Ge5SiP6 (Cm), +1.2% uniaxial strain along [100] / DFT-LDA (remark: doubtful: the gap is so narrow that the bands may be inverted) / direction-averaged hole mass m_h (harmonic mean) 0.286 m_0
Ga2ScN3 (P63mc, no. 186) / r2SCAN meta-GGA / direction-averaged hole mass m_h (harmonic mean) 0.649 m_0
NaGaSe2 (I-42d) / DFT (PBE) / direction-averaged hole mass m_h (harmonic mean) 0.471 m_0
ZrPtS4 (P2/m, no. 10) / r2SCAN meta-GGA / direction-averaged hole mass m_h (harmonic mean) 0.535 m_0
SnCdF4 (R-3m, no. 166) / DFT (PBE) / direction-averaged hole mass m_h (harmonic mean) 3.284 m_0 / G_H 20.39 GPa / Hill Young's modulus E_H 56.41 GPa / elastic constant C11 99.14 GPa / elastic constant C12 67.47 GPa
ZnSn2GeO4 (Cm, no. 8), at 2 GPa / rev-vdW-DF2 / direction-averaged hole mass m_h (harmonic mean) 2.139 m_0
Ba4MgZnAs4 (I222, no. 23), -0.75% biaxial strain in the (001) plane / DFT (PBE) (remark: doubtful) / direction-averaged hole mass m_h (harmonic mean) 0.367 m_0
InGa3N4 (Cm, no. 8), +1% biaxial strain in the (100) plane, other dimensions held / DFT-LDA / direction-averaged hole mass m_h (harmonic mean) 0.259 m_0
Li4Cl3Br (Cmmm) / vdW-DF2 / direction-averaged hole mass m_h (harmonic mean) 0.982 m_0 / G_H 19.37 GPa / Hill Young's modulus E_H 48.55 GPa
InGaZnO4 (R3m, no. 160), +2% biaxial strain in the (0001) plane / DFT (PBEsol) (remark: doubtful) / direction-averaged hole mass m_h (harmonic mean) 1.003 m_0
HfZr2TiO8 (C222), -1% uniaxial strain along [100] / rev-vdW-DF2 (remark: doubtful) / direction-averaged hole mass m_h (harmonic mean) 2.855 m_0
Al7N2P3As2 (Cm) / DFT-LDA / direction-averaged hole mass m_h (harmonic mean) 0.473 m_0
Sr2AlNbO6 (P4/mmm, no. 123) / r2SCAN meta-GGA (remark: doubtful) / direction-averaged hole mass m_h (harmonic mean) 1.261 m_0
Zn2Cd3S4Te (I-4m2, no. 119) / DFT (PBEsol) / direction-averaged hole mass m_h (harmonic mean) 0.480 m_0 / G_H 18.79 GPa / Hill Young's modulus E_H 51.19 GPa / elastic constant C11 97.15 GPa / elastic constant C12 35.24 GPa
W3S5Se, sheet, +1.5% uniaxial strain along a shortest lattice vector / GLLB-SC (remark: doubtful) / direction-averaged hole mass m_h (harmonic mean) 1.997 m_0
brannerite-type CuV2O6 (C2/m) / LAK (remark: not the ground state; doubtful) / direction-averaged hole mass m_h (harmonic mean) 5.983 m_0
27R-SiC (R3m), -2.4% uniaxial strain along [1-100] / DFT (PBEsol) / direction-averaged hole mass m_h (harmonic mean) 0.666 m_0 / ΔE vs. the undeformed cell 8.892 meV atom⁻¹ / uniaxial stress σ (positive in tension) -11.43 GPa; vs expt.: unstrained SiC (phase not stated): hole mass 1 m_e (mean value)
MgZn3O4 (P3m1), -3.6% biaxial strain in the (0001) plane / RPBE (remark: doubtful: the differences between the cells may be largely numerical noise or rounding) / direction-averaged hole mass m_h (harmonic mean) 0.863 m_0
SiO2 (C2, no. 5) / DFT-LDA / direction-averaged hole mass m_h (harmonic mean) 4.797 m_0
PbBi2TiO6 (R3, no. 146) / DFT (PBEsol) / direction-averaged hole mass m_h (harmonic mean) 1.063 m_0 / G_H 17.57 GPa / Hill Young's modulus E_H 49.33 GPa / elastic constant C11 160.7 GPa / elastic constant C12 136.0 GPa
GaB5N6 (P-62m), -2.4% biaxial strain in the (11-20) plane / rev-vdW-DF2 / direction-averaged hole mass m_h (harmonic mean) 0.964 m_0 / ΔE vs. the undeformed cell 13.34 meV atom⁻¹ / direction-averaged in-plane stress σ_ip (positive for tension) -9.314 GPa
In2GaP3 (P3m1, no. 156), +0.75% uniaxial strain along [0001] / DFT (PBEsol) / direction-averaged hole mass m_h (harmonic mean) 0.135 m_0 / ΔE vs. the undeformed cell 0.506 meV atom⁻¹ / uniaxial stress σ (positive in tension) 0.914 GPa
Pb2TiSnO6 (P4mm, no. 99), -3.6% uniaxial strain along [001] / DFT (PBE) / direction-averaged hole mass m_h (harmonic mean) 0.563 m_0
HgZn5Te6 (Cm, no. 8), -2% biaxial strain in the (100) plane / r2SCAN meta-GGA / direction-averaged hole mass m_h (harmonic mean) 0.227 m_0 / ΔE vs. the undeformed cell 7.838 meV atom⁻¹ / direction-averaged in-plane stress σ_ip (positive for tension) -2.130 GPa